DFT results

* CaRu2Se5 [P21/m]: DFT (r2SCAN) theoretical density 6.14 g cm⁻³, ΔE vs. competing phases 310 meV/atom, energy of cohesion 4.08 eV atom⁻¹, electronic density of states at the Fermi level N(EF) 0.47 per eV per atom
* Li2PtH6 (lithium hexahydridoplatinate(IV)) [Fm-3m, No. 225]: DFT (r2SCAN) mean atomic volume 8.3 Å³/atom
* TiW8Mn [R-3m]: DFT (r2SCAN) highest magnetic moment on any atom 3.12 Bohr magnetons, saturation magnetisation μ_0M_s 0.00 T, magnitude of the spin polarization at the Fermi level 0.00 %, E(lowest non-FM order) − E(FM) -29 meV per magnetic atom
* α-PbO2-type manganous fluoride: r2SCAN+U E_f -2.95 eV atom⁻¹ [lab value: MnF2 (P42/mnm): formation enthalpy = -189 kcal/mol (298 K)]
* Na2RhH2 [I4/mmm, No. 139]: r2SCAN+rVV10 mean atomic volume 12.6 Å³/atom
* NiPd5 [C2/m, No. 12], u: 4.5, double counting: fixed, bands: pbesol, kelvin: 600: PBEsol+DMFT at 600 K with U = 4.5 eV and a fixed double counting, paramagnetic DMFT-calculated electronic gap of the paramagnet 0.0 eV, m*/m_band (DMFT) 1.49, Sommerfeld coefficient γ per formula unit from DMFT 53.7 mJ/(mol K²), largest persistent on-site moment along one axis in the paramagnetic DMFT solution 0.65 Bohr magnetons, largest equal-time local moment ⟨m_z²⟩^(1/2) from dynamical mean-field theory (DMFT) 1.14 Bohr magnetons
* W4Fe4Si3As [P-43m, No. 215]: DFT (r2SCAN) magnetization M 0.00 Bohr magnetons per atom
* TlFeO2 [R32, No. 155]: r2SCAN+U incompressibility 63 GPa